Relaxed structures from a DFT study of the reaction O-Ti(C5Me5)(OMe)2* + O3 → O-Ti(OMe)2(C5Me5O3)* (oxidant's insertion; following O-H* + Ti(C5Me5)(OMe)3 → O-Ti(C5Me5)(OMe)2* + MeOH; the grafted Ti is bonded to one O of the surface) on α-cristobalite SiO2(101) with 4.9 single silanols per nm²

They can include metastable forms and reference structures, such as a clean host or a free molecule. Learned potentials proposed many of the starting structures, and made any amorphous part.

A slab (C12H36O69Si32Ti), relaxed in r2SCAN+rVV10 with the first 40 atoms held:
150
Lattice="12.8567 0 0 -2.0524 12.6918 0 0 0 27.5" pbc="T T F"
H 7.08 2.814 6
H 3.353 5.987 6
H -0.375 9.16 6
H 8.755 12.333 6
H 1.73 0.184 6.474
H 10.859 3.357 6.474
H 7.132 6.53 6.474
H 3.405 9.703 6.474
O 5.86 1.102 7.332
O 2.133 4.275 7.332
O 11.262 7.448 7.332
O 7.535 10.621 7.332
Si 6.589 2.542 7.355
Si 2.862 5.715 7.355
Si -0.866 8.888 7.355
Si 8.264 12.061 7.355
Si 2.254 0.294 7.843
O 9.266 0.518 7.774
Si 11.383 3.467 7.843
O 5.539 3.691 7.774
Si 7.656 6.64 7.843
O 1.812 6.864 7.774
Si 3.929 9.813 7.843
O 10.942 10.037 7.774
O 0 2.816 7.898
O 9.129 5.989 7.898
O 5.402 9.162 7.898
O 1.675 12.335 7.898
Si 5.232 0.017 8.345
O 2.383 1.84 8.29
Si 1.505 3.19 8.345
O 11.512 5.013 8.29
Si 10.634 6.363 8.345
O 7.785 8.186 8.29
Si 6.907 9.536 8.345
O 4.058 11.358 8.29
O 7.806 2.577 8.414
O 4.078 5.75 8.414
O 0.351 8.923 8.414
O 9.48 12.096 8.414
Si 9.113 1.723 8.847
Si 10.777 11.238 8.849
O 10.408 2.683 8.861
Si 5.377 4.892 8.854
O 6.679 5.848 8.862
Si 1.649 8.063 8.853
O 2.951 9.02 8.865
O -0.773 12.19 8.865
O 1.521 3.855 9.81
O 10.68 7.025 9.812
O 6.906 10.179 9.823
O 5.218 0.59 9.863
O 8.974 1.158 10.35
O 5.198 4.306 10.35
O 1.454 7.473 10.345
O 10.548 10.666 10.34
O 9.178 5.386 11.191
Si 9.984 6.787 11.239
Si 4.597 0.416 11.347
O 0.159 2.149 11.255
Si 0.879 3.6 11.261
O 5.412 8.585 11.283
Si 6.232 9.982 11.272
O 1.71 11.724 11.445
O -0.181 4.772 11.605
O 8.963 7.995 11.55
O 5.271 11.233 11.603
O 3.625 1.67 11.662
Si 9.463 1.427 11.871
Si 5.686 4.556 11.876
Si 1.927 7.676 11.881
Si 11.049 10.843 11.867
O 7.157 3.94 12.133
O 3.395 7.056 12.125
O -0.356 10.17 12.05
O 10.922 0.807 12.168
O 9.581 3.002 12.209
O 5.808 6.134 12.189
Si 8.701 4.346 12.342
O 2.041 9.238 12.262
O -1.651 12.399 12.271
Si 12.485 1.119 12.398
O 2.058 3.682 12.359
O 11.13 6.781 12.383
Si 4.931 7.48 12.374
O 7.409 9.975 12.379
O 5.775 0.432 12.462
Si 1.158 10.579 12.452
Si -0.41 5.91 12.739
Si 8.711 9.09 12.715
O 8.382 0.709 12.816
Si 3.362 2.819 12.778
O 0.867 6.897 12.831
O 9.986 10.08 12.825
Si 5.112 12.345 12.779
O 4.648 3.802 12.862
O 8.925 5.047 13.8
O -0.097 1.792 13.858
O 5.111 8.077 13.875
O 1.239 11.048 13.989
H 0.833 1.81 14.138
H 9.831 5.014 14.14
O 8.352 8.328 14.112
O 2.936 2.187 14.205
O -0.769 5.205 14.165
H 8.639 7.411 14.207
H 6.02 8.246 14.156
O 5.139 11.695 14.25
H -0.376 4.344 14.344
H -0.762 9.158 14.616
H 4.468 11.074 14.56
H 3.516 1.559 14.692
H 9.838 11.226 14.968
H 5.885 1.948 15.107
H 10.434 8.865 15.13
C -1.383 8.817 15.446
Ti 1.988 11.467 15.617
O 4.478 0.544 15.654
H -1.135 7.781 15.679
H 1.428 8.713 15.812
C 5.615 1.335 15.972
O 3.43 10.509 16.018
C 10.025 11.586 15.984
H 9.901 12.667 15.98
H 6.463 0.7 16.229
H 4.345 8.697 16.306
H 5.41 10.121 16.388
C -1.487 11.17 16.461
H 0.674 1.18 16.61
C 4.423 9.73 16.648
H 9.247 11.149 16.618
C -1.187 9.706 16.65
H 2.434 1.237 16.771
H 5.371 1.99 16.812
C 1.169 8.591 16.867
C -0.471 11.942 16.905
H 0.704 7.613 16.994
C 1.53 0.73 17.111
C 0.224 9.676 17.343
C 0.729 11.133 17.271
H 2.089 8.609 17.451
O 10.805 9.156 17.677
H 4.294 9.776 17.731
H 1.436 0.943 18.181
H 1.939 12.591 18.356
C 1.523 11.588 18.489
O -0.086 9.291 18.701
H 2.351 10.908 18.701
O -1.469 9.679 18.869
H 0.889 11.608 19.381
